Simulation summary

Crystal & Symmetry & Case & Method & Remark & Result \\
\hline
yttrium-doped wurtzite Al$_{0.67}$Sc$_{0.33}$N (16.7% of cation sites) & - & stress-free, one quasi-random Al24Sc16Y8N48 cell, lowest unconstrained path found for polarization reversal in 48 formula units & DFT-r2SCAN & not checked against measurements & barrier height for polarization switching 41.6 meV per formula unit \\
a-InGaZnO$_{4}$ at a low density of 5.24 g/cm³ & - & Ga atom (bonded to 4 O; 3.98 Å from the defect) at an O vacancy (charge +2; the missing O was bonded to 1 In, 1 Ga and 1 Zn; nearest metals In at 2.5 Å, Zn at 2.7 Å, Ga at 2.8 Å, Zn at 3.0 Å and In at 3.1 Å) & HSE06 on r2SCAN geometries & such values missed their lab check; a learned potential made the glass & gallium-71 quadrupolar coupling C_Q -18.4 MHz \\
AlFI$_{2}$/CoAl(110) with mixed Al/Co termination & - & - & RPBE//rev-vdW-DF2 & the same calculation in rev-vdW-DF2 missed its lab check on binding energies; an adsorbate has partly split; some starts fell apart, so it may be short-lived & ΔG$_{ads}$ (harmonic approximation, 200 °C, 10 Pa) -0.81 eV; ΔG$_{ads}$ (harmonic approximation, 300 °C, 10 Pa) -0.54 eV; ΔG$_{ads}$ (harmonic approximation, 400 °C, 10 Pa) -0.27 eV \\
*CHCHCHCCCHO + *O → *CCHCHCCCHO + *OH on Rh(211) & - & - & optB88-vdW//rev-vdW-DF2 & not checked against measurements & reaction energy E$_{rxn}$, non-interacting separate adsorbates -0.46 eV \\
gaseous PHF2 & - & name: difluorophosphine & r2SCAN-D4//ωB97X-D3(BJ) & not checked against measurements & adiabatic ionisation energy 10.07 eV \\
amorphous In-Ga-Zn oxide (In:Ga:Zn = 3:2:1) & - & H atom (of a hydroxyl; nearest O at 1.028 and 1.47 Å; its O has Ga at 1.92 Å (which has 5 O), In at 2.26 Å (6 O), In at 2.54 Å (6 O)) at interstitial H (charge -1; as a hydroxyl; nearest metals Ga at 2.3 Å, Zn at 2.5 Å, Ga at 2.6 Å, In at 2.8 Å and In at 2.8 Å) & HSE06 on r2SCAN geometries & such values missed their lab check, which had only other elements; a learned potential made the glass; metals trap two of the electrons, and in HSE06 such forms are almost never as stable as charge +1; includes a lasting rearrangement of the glass & NQCC C_Q for ²H 0.138 MHz; quadrupolar asymmetry 0.06 \\
monoclinic ordered Hf$_{0.5}$Zr$_{0.5}$O$_{2}$ & Pc & fluorine-vacancy pair (F$_{O}$–V$_{O}$), an ordered alloy, in its lowest form at each charge & DFT-HSE06 & the supercell may bias an open shell's anisotropy; not checked against measurements & formation energy sensitivity to equibiaxial tensile strain in the (001) plane for the defect with charge 0, ∂E$_{form}$/∂ε -6 meV/%; slope of defect formation energy vs. axial tensile strain, uniaxial stress in the [100] direction, q = 0 14 meV/% \\
the gas-phase ligand exchange ZrF4 + Al(CH3)3 → Zr(CH3)F3 + Al(CH3)2F & - & - & PW6B95-D3(BJ)//ωB97X-D3(BJ) & not checked against measurements & H(products) − H(reactants) at 298 K 14.9 kJ mol⁻¹ \\
hydroxylated α-Al$_{2}$O$_{3}$ (0001) facet with bridge-bonded OH at a surface concentration of 15.3/nm² & - & Cl atom (bonded to Ga; accepting 2 H bonds from O) of intact adsorbed GaCl, coverage 0.73 per nm² & r2SCAN on r2SCAN+rVV10 geometries & partly dissociated, with a bond stretched by over 18% & ground-state partial charge on Cl from Bader analysis -0.75 e; atoms-in-molecules (AIM) charge on Cl with the core vacancy present and its charge counted 0.01 e; increase in the adsorbate's Bader electron population with the core hole (an overestimate of the charge transfer) 0.17 \\
tetragonal NbAs & I4$_{1}$md & unsupported 0.59-nm-thick nanosheet with (001) faces, made, 4 atomic layers, unlike faces with the top one Nb-terminated, with 8.3 N atoms/nm² adsorbed in an ordered layer on the top face & DFT-r2SCAN & - & DOS at E$_{F}$ per conductor atom 1.09 states/(eV atom) \\
trigonally bonded (sp²) a-BN & - & one Ne atom, at one cell's lowest site, centred 3.11 Å from the nearest atom of the undisturbed glass, closest contact Ne to B 3.11 Å & r2SCAN+rVV10 & not checked against measurements; the glass is a bond-switching model & ΔE$_{sol}$ (free gas → dissolved state, negative if exothermic) -0.18 eV; E$_{sol}$(with ZPE) − E$_{sol}$(without ZPE) 0.01 eV \\
MoF$_{6}$ adsorbed on the fluorinated m-HfO$_{2}$($\bar{1}$11) surface with a surface F density of 18.3 nm⁻² & - & coverage 0.76 per nm², intact & r2SCAN+rVV10 & the surface is metastable, as it has a lower form; a bond of the surface opens & E$_{def}$,surf 0.26 eV; molecular deformation energy on adsorption 0.12 eV; adsorbate-surface interaction energy relative to the deformed fragments -0.92 eV; E$_{ads}$,nl (nonlocal dispersion part of the adsorption energy) -0.34 eV \\
tetragonal Hf$_{0.5}$Zr$_{0.5}$O$_{2}$:Y,Nb (P42/nmc, 12.5% Y and 12.5% Nb relative to all cations) & - & stress-free, one quasi-random Hf12Zr12Y4Nb4O64 cell & DFT (LDA) & the same calculation in r2SCAN+rVV10 missed its lab check & ε$_{r}$^S (static, mean) 35.7; smallest principal component of the clamped static dielectric tensor 24.3; ε$_{2}$^S (static, ε$_{1}$^S ≤ ε$_{2}$^S ≤ ε$_{3}$^S, principal values) 38.6; highest principal component of the static clamped-strain permittivity 44.2 \\
isolated neutral Li–F diatomic system & - & lowest electronic state found, spin-unrestricted & scalar-relativistic r2SCAN & - & net unpaired electron count at an internuclear distance of 0.9 Å 0.00; net unpaired electron count at an internuclear distance of 1 Å 0.00; net unpaired electron count at an internuclear distance of 1.1 Å 0.00; net unpaired electron count at an internuclear distance of 1.2 Å 0.00 \\
ligand-exchange pathway from TiBr$_{4}$ + AlI$_{3}$ to TiBr$_{3}$I + AlBrI$_{2}$ in the gas phase & - & - & ωB97X-D3(BJ) & - & d(Ti–I) of the new bond in the first product 2.49 Å; Ti-I Mayer BO (bond formed, product 1) 1.33; Hirshfeld partial charge on the Ti atom of the first product 0.27 e; length of the new aluminum–bromine bond in the second reaction product 2.23 Å; Al–Br Mayer bond order in the second product (new bond) 1.26; Hirshfeld charge on Al in the second product 0.38 e \\
aqueous cleavage of the Al-O bond of [Al(OH)3-OSi(OH)3]⁻ (a cluster model of a silicate of Al) by HF with H3O⁺ & - & 3 further explicit waters, etchant at 1 mol/L, its parts already together, a path on which the metal first binds the new group & PBE0-D3(BJ)/SMD//B3LYP-D4 & this method missed its lab check; includes the metal's uptake of water; the metal may hold too few waters; forms with a further bridge, which can be much lower, were left out & G$_{rel}$ of the reactant complex (RC) at 25 °C, with the infinitely separated reactants set to zero -50.1 kJ mol⁻¹; activation free energy from the separated reactants to the first transition state (Al–F bond formation) at 25 °C -15.0 kJ mol⁻¹; Gibbs free energy of the first intermediate (bond intact, new non-water ligand on the metal) relative to the separated reactants at 25 °C -82.3 kJ mol⁻¹; relative free energy of the bond-intact second intermediate bearing a new non-aqua ligand on the metal (25 °C, sum of isolated reactants set to zero) -47.2 kJ mol⁻¹; Gibbs energy ΔG of the Al–O bond-breaking transition state TS3 at 25 °C referenced to infinitely separated reactants -33.9 kJ mol⁻¹; free energy of the product complex with respect to the isolated reactants at 25 °C -66.6 kJ mol⁻¹ \\